Q: What does optPBE-vdW give for substitutional I on the S site in a sheet of WSTe (1 in 12) (remark: doubtful)?
A: The work function Φ is 4.03 eV.

Q: What does SG4 give for the (101) surface of Mg5Ag4Cu (space group P4/mmm) (12.6 Å film)?
A: The work function Φ is 3.68 eV.

Task: estimate the rMS-RPBEl result for the (001) surface of Ca3Pd2As4 (space group C2/m) (16.1 Å film).
Answer: work function Φ 3.98 eV

Task: estimate the r2SCAN+rVV10+SOC result for a 2D sheet of Nb2CSSe (remark: doubtful).
Answer: work function Φ 5.17 eV

Q: What does r²SCAN give for the (100) face of IrPdGe2 (space group Pmn21, #31) (3.6 Å film)?
A: The work function Φ is 4.83 eV.

Task: estimate the LDA result for the (010) surface of Sc3NiCu2 (space group Cmmm) (6.7 Å film).
Answer: work function Φ 3.70 eV

Task: estimate the r²SCAN result for a neutral Ta-on-Hf antisite defect in a sheet of HfZrTaSe6 (36-atom cell).
Answer: work function Φ 5.15 eV

Q: What does r2SCAN+SOC give for the (101) face of SrCa2Au3 (space group P4/mmm, #123) (10.3 Å film)?
A: The work function Φ is 2.99 eV.

Q: What does GGA-PBEsol give for the (100) face of VNi5 (space group Cmmm, #65) (7.0 Å film)?
A: The work function Φ is 4.89 eV.

Task: estimate the GGA-PBEsol result for the (001) face of Ni5Ga6 (space group Immm, #71) (5.9 Å film).
Answer: work function Φ 4.76 eV

Task: estimate the LDA result for a (100) surface slab of Rh2AgSn2 (about 11 Å thick (on the ordered crystal's own axes)).
Answer: work function Φ 4.61 eV

Task: estimate the LDA result for the (010) face of IrIn (space group C2/m, #12) (4.4 Å film).
Answer: work function Φ 4.79 eV

Task: estimate the r²SCAN result for a (11-20) film of MgHfAs2 (about 8 Å thick (on the ordered crystal's own axes), with Sb for the outermost As).
Answer: work function Φ 4.50 eV

Task: estimate the r²SCAN result for the (001) face of Ti2BN (space group Cmcm, #63) (6.0 Å film).
Answer: work function Φ 3.41 eV

Task: estimate the GGA-PBEsol result for a (100) surface slab of MgMnGe (about 8 Å thick, with Zn for the outermost Mg).
Answer: work function Φ 4.38 eV

Task: estimate the r²SCAN result for the (100) surface of FeCoGa (space group I4mm) (4.3 Å film).
Answer: work function Φ 3.91 eV